Al2IrW4 (I4/mmm, no. 139) by SCAN => net moment 0.00 μB per atom
RhNi2Y6 (Immm, no. 71) by DFT (r2SCAN) => net moment 0.00 μB per atom
gamma′-Fe4N by DFT (r2SCAN) => net moment 2.18 μB per atom [measured: saturation moment per atom 1.8 μB (γ', 0 K)]
MgLiB3 (R-3m, no. 166) by DFT (r2SCAN) => net moment 0.00 μB per atom
Nb3LiO8 (C2/c, no. 15) by hybrid DFT (HSE06) => net moment 0.00 μB per atom
Ti2MnCu2O8 (C2, no. 5) by r2SCAN+U (remark: the magnetic order is undecided) => net moment 0.00 μB per atom
Al3BS6 (P21/c, no. 14) by DFT (r2SCAN) => net moment 0.00 μB per atom
CuSm3GeS7 (P63, no. 173) by hybrid DFT (HSE06) (remark: 4f moments left out) => net moment 0.00 μB per atom
Bi2SiTe4 (R-3m) by HSE06+D3 => net moment 0.00 μB per atom
SnNi2As (P-6m2, no. 187) by DFT (r2SCAN) => net moment 0.00 μB per atom
YB2C (Pbam, no. 55) by DFT (r2SCAN) => net moment 0.00 μB per atom
PtGe2S2 (R-3) by r2SCAN+rVV10 => net moment 0.00 μB per atom
Al2HgSiAs4 (Pmn21, no. 31) by hybrid DFT (HSE06) => net moment 0.00 μB per atom
Mo2V2LiNaO12 (P-1, no. 2) by r2SCAN+rVV10 => net moment 0.00 μB per atom
MoWB4 (R3m, no. 160) by DFT (r2SCAN) => net moment 0.00 μB per atom
MgAl2 (P63/mmc) by DFT (r2SCAN) => net moment 0.00 μB per atom
Cd2PI (I-42d, no. 122) by DFT (r2SCAN) => net moment 0.00 μB per atom
LaTiB2O6 (P21/m, no. 11) by r2SCAN+U (remark: the magnetic order is undecided) => net moment 0.10 μB per atom
Hf2N2Cl (P-3m1, no. 164) by DFT (r2SCAN) => net moment 0.00 μB per atom
BaMo2O4 (Pnma) by r2SCAN+U => net moment 0.00 μB per atom
V3TaO10 (P4/n, no. 85) by r2SCAN+rVV10 => net moment 0.00 μB per atom
CrAc2O6 (C2/c, no. 15) by r2SCAN+U => net moment 0.00 μB per atom
MgMnVB2O6 (P2/m, no. 10) by DFT (r2SCAN) => net moment 0.00 μB per atom
Cd2GeSiAs2P2 (P1, no. 1) by DFT (r2SCAN) => net moment 0.00 μB per atom